Computed values

Calculations on a Zn atom (with a share of the trapped electrons; neighbours O at 2.01, 2.02, 2.20 and 2.35 Å; nearest metal Zn at 2.38 Å; 4.31 Å from the defect) at interstitial H (charge -1; as a hydroxyl; nearest metals Zn at 2.5 Å, Ga at 2.7 Å, Zn at 2.7 Å, In at 2.8 Å and Zn at 2.8 Å) in a-InGaZnO₄ with HSE06 ΔSCF on r2SCAN geometries (remark: not checked against measurements; a learned potential made the glass; metals trap two of the electrons, and in HSE06 such forms are almost never as stable as charge +1; includes a lasting rearrangement of the glass; without the cell's charged background, about 0.2 eV higher per unit of positive charge) yield a XPS chemical shift ΔEb of the Zn 2p level relative to its mean in the defect-free film of -0.01 eV.